Calculated properties

compound; space group; method; computed band gap [eV]
YAgSeS; P3m1, #156; HSE06 hybrid DFT; 2.68